Simulation summary

| Compound | Space group | Functional | Result |
|---|---|---|---|
| calcium phosphide Ca3P2 | Ia-3 | r2SCAN+rVV10 | density-of-states mass of conduction electrons 1.5 m₀; Nc at 300 K 4.5e+19 cm^-3; energy difference between the first and second conduction bands 0.00 eV; effective mass of a hole (m*h) 23 m₀; density-of-states mass md* for holes 21 m₀; effective density of states in the valence band at 300 K 2.3e+21 cm^-3 |
| BaCuTe2O6 | C2/c | DFT-r2SCAN | ∂Eg/∂p -5.5 meV/GPa; calculated volume deformation potential of the band gap aV 0.20 eV; calculated rate of change of the minimum vertical gap with the natural logarithm of volume 0.25 eV; d(log moment)/d(log volume) -0.09; bulk modulus −V(∂P/∂V) 35.8 GPa |
| indium gallium tin sulfide InGaSn2S5 | Cmc21 | r2SCAN+rVV10 | electron effective mass along the c axis 0.33 m₀; a-axis electron effective mass 0.56 m₀; electron effective mass me* along the b direction 2.9 m₀ |
| Tl3CeI7 | Cm | r2SCAN+rVV10 | E_form -0.95 eV/atom |
| lutetium zirconium nickel arsenide Lu5Zr3Ni16As12 | P-62m | DFT-r2SCAN | Lu 5d electron count per atom (filled states) 2.4; Lu 4f electron count per atom (filled states) 14; Lu 4f-band center vs. EF (occupied states) -5.37 eV; Zr 4d electron count per atom (filled states) 3.3; Zr 4d-band center vs. EF (occupied states) -3.16 eV; Ni 3d electron count per atom (filled states) 8.9 |
| Sr8Sb5I | I-4 | r2SCAN+rVV10 | principal component of the electric field gradient at the iodine site 1.37 ×10²¹ V/m²; I quadrupolar asymmetry parameter ηQ 0.00; magnitude of CQ(I) 22.8 MHz; highest nuclear quadrupole resonance frequency of iodine 6.83 MHz |
| actinium aluminum osmium oxide AcAlOsO6 | P312 | DFT-r2SCAN | E_form -2.49 eV/atom |
| dysprosium tin fluoride DySnF7 | P21 | DFT-r2SCAN | E_form -3.53 eV/atom |
| La-Pt-Zn compound La2PtZn | Amm2 | DFT-r2SCAN | Re εr at 633 nm wavelength -7.4; imaginary dielectric function ε2(633 nm) 12 |
| Ca-Cu-Ga compound Ca3Cu3Ga | C2/m | DFT-r2SCAN | CIELAB lightness L* 83; CIELAB a* -1; CIELAB b* (+ yellow, − blue) 7; colour coordinate C* (CIELAB) 7 |
| Ba-Sr-Pt-Al compound BaSrPtAl | R3m | r2SCAN+rVV10 | Re εr at 633 nm wavelength -7.9; imaginary dielectric function ε2(633 nm) 9.4 |
| V4O5F7 | P1 | r2SCAN+U shifted to the HSE06 gap | direct-transition absorption onset at α = 1 × 10⁴ cm⁻¹ 2.84 eV; calculated offset of the absorption onset above the band gap 0.00 eV; direct-transition absorption onset at α = 10 × 10⁴ cm⁻¹ 2.95 eV; absorption coefficient at 589 nm from direct transitions 0.00 per μm; limiting efficiency of a 0.5-micrometre-thick solar cell based on the direct absorption spectrum 6.4 % |
| SnTaTe2 | P-6m2 | r2SCAN+rVV10 | R(450 nm) 39 %; R(550 nm) 42 %; R(633 nm) 47 %; R(650 nm) 48 % |
| magnesium chromium oxide MgCr4O8 | R-3m | r2SCAN+U | magnetization M 0.16 μB/atom |
| VW4Mo2 | P-1 | DFT-r2SCAN | elastic tensor component C24 -0.8 GPa; elastic tensor component C25 -17.5 GPa; elastic tensor component C26 11.1 GPa; elastic tensor component C34 -0.8 GPa; elastic tensor component C35 17.8 GPa; elastic tensor component C36 -11.8 GPa |
| ordered CaIn0.25Ga0.75 | Pmm2 | DFT-r2SCAN | plasma frequency 4.04 eV; Fermi velocity vF (rms) 6.39 ×10⁵ m/s; resistivity–mean free path product (ρλ) 20.6 ×10⁻¹⁶ Ω m²; ωp,min 1.94 eV; Drude plasma energy (maximum over directions) 6.21 eV; resistivity–mean free path product along the best axis 9.69 ×10⁻¹⁶ Ω m² |